Crystal	Symmetry	System	Method	Remark	Result
elementary step ZrI4(ads) + SiCl3(ads) → ZrI3(ads) + SiCl3I(ads) on Si-terminated ZrSi2(021) (c < a < b axis setting)	-	-	harmonic transition-state theory on RPBE//rev-vdW-DF2	only an estimate, as no saddle converged	log10 of the forward rate constant in s⁻¹ (200 °C, per site at unit coverages) -1.6; log10 of the forward rate constant in s⁻¹ (300 °C, per site at unit coverages) 0.8; log10 of the forward rate constant in s⁻¹ (400 °C, per site at unit coverages) 2.5; log10 of the backward rate constant in s⁻¹ (300 °C, per site at unit coverages) 6.9
alpha-MoO3	No. 62	aluminum substituting for molybdenum	DD-RSH-CAM	this charge state isn't settled	distance from the Al atom to its nearest neighbour, O (charge +1) 1.73 Å; displacement of the Al atom from the lattice site (charge +1) 0.86 Å; distance from the Al atom to its nearest neighbour, O (charge 0) 1.81 Å; displacement of the Al atom from the lattice site (charge 0) 0.59 Å; distance from the Al atom to its nearest neighbour, O (charge -2) 1.76 Å; displacement of the Al atom from the lattice site (charge -2) 0.18 Å
hydroxylated m-ZrO2(001) (7.5 bridging OH nm⁻²) after exchange of 1.9 OH nm⁻² for F	-	1.07 nm² surface cell	HSE06//r2SCAN+rVV10	-	shift of the vacuum level from the unmodified surface (against the potential deep in the slab) 0.31 eV
a-In-Ga-O (cation ratio In:Ga = 3:1)	-	In atom (neighbours O at 2.11, 2.13, 2.20, 2.30 and 2.38 Å; H at 1.81 Å; nearest metal In at 3.22 Å; 1.81 Å from the defect) at an O vacancy holding two H (charge 0; as two H on metals; the missing O was bonded to 4 In; nearest metals In at 2.2 Å, In at 2.2 Å, In at 2.2 Å, In at 2.4 Å and In at 3.7 Å)	r2SCAN ΔSCF	not checked against measurements; a learned potential made the glass	core-level In 3d binding-energy shift (relative to its element's mean in the defect-free film) 0.08 eV